Computed values

Compound & Symmetry & Case & Functional & Remark & Result \\
\hline
Ac2 Co1 O6 Sn1 & C2/m, No. 12 & - & mTASK & not the ground state & largest spin moment on one atom 2.767 μB \\
K1 Nb1 O8 P2 & C2/c, No. 15 & Ge substituting for P ($\mathrm{Ge_{P}}$), substitution level 1/8 & DFT-LDA & doubtful: differences from other cells or methods may come from unequal k-meshes, smearings or other settings & largest spin moment on one atom 0.395 μB \\
Cl6 Cs2 Mn1 Tl1 (1 1 0) surface & Fm$\bar{3}$m, No. 225 & 14.9 Å thick layer & HSE12s & - & largest spin moment on one atom 4.475 μB \\
calcium ruthenium trioxide & - & slab model of the (001) surface, ~8 Å thick & HSE03 & - & largest spin moment on one atom 1.241 μB \\
wolframite-type gallium tantalate & - & Se substituting for Ga ($\mathrm{Se_{Ga}}$), substitution level 1/4 & HSE06 hybrid DFT & doubtful: differences from other cells or methods may come from unequal k-meshes, smearings or other settings & largest spin moment on one atom 0.275 μB \\
Cs1 Hg1 Rb1 Te1 & F$\bar{4}$3m, No. 216 & As substituting for Te ($\mathrm{As_{Te}}$), substitution level 1/8 & r2SCAN meta-GGA & doubtful: differences from other cells or methods may come from unequal k-meshes, smearings or other settings & largest spin moment on one atom 0.801 μB \\
Li1 Nb1 O6 Sc2 & R3, No. 146 & Ti substituting for Nb ($\mathrm{Ti_{Nb}}$), substitution level 1/4 & PBEsol+U & doubtful: differences from other cells or methods may come from unequal k-meshes, smearings or other settings & largest spin moment on one atom 0.239 μB \\
Ba1 F12 Mn2 Sr1 & R$\bar{3}$m, No. 166 & - & DFT-LDA & - & largest spin moment on one atom 2.651 μB; magnetocrystalline anisotropy (positive for an easy axis) -0.012 meV/atom; magnetocrystalline anisotropy per volume (positive for an easy axis) -0.144 MJ/m³; orbital moment of the most magnetic element -0.014 μB \\
Bi2 Br2 Mg1 Mn1 S4 (0 1 0) surface & C2/m, No. 12 & 7.8 Å thick layer & r2SCAN meta-GGA & not the ground state & largest spin moment on one atom 4.446 μB \\
Cu1 N2 P1 & I$\bar{4}$2d, No. 122 & Mo substituting for P ($\mathrm{Mo_{P}}$), doped with 6.25% molybdenum & GGA-PBEsol & doubtful: differences from other cells or methods may come from unequal k-meshes, smearings or other settings & largest spin moment on one atom 0.497 μB \\
Sr2MnO3F & P4/nmm & (100) surface, 7.6 Å film & optB88-vdW & not the ground state & largest spin moment on one atom 3.528 μB \\
Au1 Cr4 In1 S8 & F$\bar{4}$3m, No. 216 & - & r2SCAN meta-GGA & - & largest spin moment on one atom 2.915 μB \\